First-principles data

| Crystal | Space group | Functional | Magnitude of C_Q(In) [MHz] | Highest zero-field quadrupole resonance frequency of the In nuclei [MHz] |
|---|---|---|---|---|
| ZrZnIn | Cmmm | DFT (r2SCAN) | 234 | 36.2 |